Formula  Symmetry  System  Functional  Surface energy γ [J/m2]
Y3N2(11-20) surface  R-3m  film thickness 6.9 Å  PBEsol  1.47